Simulation summary

Formula  Symmetry  Case  Theory  Δz of surface Ca (positive away from the slab center) [Å]
BiCa₂O₄  Fd3̄m  (111) facet, terminated by half a plane of Ca, with Bi beneath  r²SCAN  -0.11